Computed values

## AlNTi2 (P63/mmc), manganese-for-titanium substitution
optB86b-vdW on r²SCAN geometries results
remark: not checked against measurements
defect formation energy of dissolved Mn, chemical potentials fixed by bulk Mn and bulk Ti: 1.98 eV

## amorphous La2Si2O7 with one added Ni atom, q = 0, average of the lowest-energy sites of the cells
HSE06 on r²SCAN geometries results
remark: not checked against measurements; a learned potential made the glass
solution energy referenced to the isolated Ni atom: -1.83 eV

## AlCV2 (P63/mmc), scandium-for-vanadium substitution
optB86b-vdW on r²SCAN geometries results
remark: not checked against measurements
defect formation energy of dissolved Sc, chemical potentials fixed by bulk Sc and bulk V: 0.41 eV

## B2Hf (P6/mmm), silicon-for-boron substitution, rich limits from the elemental reference phases or the onset of spontaneous vacancy formation, neglecting secondary compound phases
PBEsol on r²SCAN geometries results
remark: not checked against measurements; may not be converged with the cell's size
defect formation energy of dissolved Si, Hf-rich chemical potentials, bulk Si reference: 1.05 eV
defect formation energy of dissolved Si, B-rich chemical potentials, bulk Si reference: 2.66 eV

## amorphous As2Se3, one Ar atom, at one cell's lowest site, centred 2.69 Å from the nearest atom of the undisturbed glass, closest contact Ar to Se 3.35 Å
r²SCAN+rVV10 results
remark: not checked against measurements; a learned potential made the glass
solution energy (relative to the free gas, negative if bound): 0.02 eV
ZPE term in the dissolution energy: 0.02 eV

## NbSi2 (P6222), copper interstitial defect
PBEsol on r²SCAN geometries results
remark: not checked against measurements
E_sol(Cu) vs. bulk Cu: 2.19 eV

## IrO2 (P42/mnm), carbon interstitial defect, lowest-energy site, C referenced to CH4 with H2 as by-product
PBEsol on rescaled r²SCAN geometries results
remark: not checked against measurements
solution energy E_sol excluding zero-point energy: 5.10 eV
dissolution energy with r2SCAN zero-point correction: 4.60 eV

## CHf (Fm-3m), germanium-for-carbon substitution, rich limits from the elemental reference phases or the onset of spontaneous vacancy formation, neglecting secondary compound phases
RPBE on r²SCAN geometries results
remark: not checked against measurements
defect formation energy of dissolved Ge, Hf-rich chemical potentials, bulk Ge reference: 2.26 eV
defect formation energy of dissolved Ge, C-rich chemical potentials, bulk Ge reference: 3.38 eV

## MoP (P-6m2), germanium-for-phosphorus substitution, rich limits from the elemental reference phases or the onset of spontaneous vacancy formation, neglecting secondary compound phases
PBEsol on r²SCAN geometries results
remark: not checked against measurements
defect formation energy of dissolved Ge, Mo-rich chemical potentials, bulk Ge reference: -0.24 eV
defect formation energy of dissolved Ge, P-rich chemical potentials, bulk Ge reference: 1.29 eV

## CoSi2 (Fm-3m), lanthanum-for-cobalt substitution, rich limits from the elemental reference phases or the onset of spontaneous vacancy formation, neglecting secondary compound phases
PBEsol on r²SCAN geometries results
remark: not checked against measurements
defect formation energy of dissolved La, Co-rich chemical potentials, bulk La reference: 5.13 eV
defect formation energy of dissolved La, Si-rich chemical potentials, bulk La reference: 3.40 eV

## AlIr (Pm-3m), rhodium-for-iridium substitution
PBEsol on r²SCAN geometries results
remark: not checked against measurements
defect formation energy of dissolved Rh, chemical potentials fixed by bulk Rh and bulk Ir: -0.34 eV

## amorphous HfSiO4 with one added Ag atom, in charge state +1, E_F = (E_VBM + E_CBM)/2, averaged over the most favourable site per cell
r²SCAN+rVV10 on r²SCAN geometries results
remark: not checked against measurements; a learned potential made the glass
E_sol vs. bulk Ag: 0.56 eV
solution energy referenced to the isolated Ag atom: -2.61 eV

## NTa (P-6m2), sulfur interstitial defect, energetically most favorable site, S dislodges N and takes its place, 6 Ta and 4 N around S, host N moved off regular sites, for H2S decomposing to dissolved S and free H2
r²SCAN+rVV10 on rescaled r²SCAN geometries results
remark: not checked against measurements; the small cell strains the interstitial, raising its energy
solution energy E_sol excluding zero-point energy: 6.87 eV
dissolution energy with r2SCAN zero-point correction: 6.82 eV

## Al3Ni2 (P-3m1), lithium-for-aluminum substitution, lowest-energy inequivalent site
RPBE on r²SCAN geometries results
remark: not checked against measurements
defect formation energy of dissolved Li, chemical potentials fixed by bulk Li and bulk Al: 1.26 eV

## an extra Sn atom in amorphous Ta2O5, charge +3, Fermi level at mid-gap, mean over cells' lowest sites
r²SCAN+rVV10 on r²SCAN geometries results
remark: not checked against measurements; a learned potential made the glass; the glass settled further in some cells
E_sol vs. bulk Sn: -0.62 eV
solution energy referenced to the isolated Sn atom: -4.01 eV

## one additional Rh atom in an H-free amorphous SiOC network with 9% C, q = 0, average of the lowest-energy sites of the cells
HSE06 on r²SCAN geometries results
remark: not checked against measurements; the glass is a bond-switching model
solution energy referenced to the isolated Rh atom: -2.01 eV

## IrSi (Pnma), Re on Si's site
r2SCAN results
remark: not checked against measurements
defect formation energy of dissolved Re, chemical potentials fixed by bulk Re and bulk Si: 3.15 eV

## amorphous HfSiO4 with one added Ti atom, q = 0, average of the lowest-energy sites of the cells
r²SCAN+rVV10 on r²SCAN geometries results
remark: not checked against measurements; a learned potential made the glass
E_sol vs. bulk Ti: 0.47 eV
solution energy referenced to the isolated Ti atom: -4.40 eV

## W (Pm-3n), substitutional yttrium, lowest-energy inequivalent site
PBEsol on r²SCAN geometries results
remark: not checked against measurements
E_sol(Y) vs. bulk Y: 2.32 eV

## an extra Zr atom in amorphous Ru72B28, relaxed from the largest voids, mean over sites
RPBE on r²SCAN geometries results
remark: not checked against measurements; a learned potential made the glass
E_sol vs. bulk Zr: -0.81 eV

## interstitial Ca atom in phosphosilicate glass with P/Si ratio 1/8, q = 0, average of the lowest-energy sites of the cells
HSE06 on r²SCAN geometries results
remark: not checked against measurements; the glass is a bond-switching model
solution energy referenced to the isolated Ca atom: -4.39 eV

## N6Ta5 (P63/mcm), calcium-for-tantalum substitution, lowest-energy inequivalent site
RPBE on r²SCAN geometries results
remark: not checked against measurements
defect formation energy of dissolved Ca, chemical potentials fixed by bulk Ca and bulk Ta: -0.56 eV

## VC (Fm-3m), B trapped at a vacancy of V, B next to 4 C, host C displaced off the lattice sites, including the vacancy's formation, B taken from B2H6 with release of H2, removed V referred to the pure element
RPBE on rescaled r²SCAN geometries results
remark: not checked against measurements; run without spin, though r2SCAN would give the crystal moments
solution energy E_sol excluding zero-point energy: 3.21 eV
dissolution energy with r2SCAN zero-point correction: 2.90 eV

## NTi (Fm-3m), carbon interstitial defect, ground-state configuration, C kicks out N and occupies its site, 1 N neighbours, host N off lattice sites, μ_C from diamond
r2SCAN results
remark: not checked against measurements
solution energy E_sol excluding zero-point energy: 5.62 eV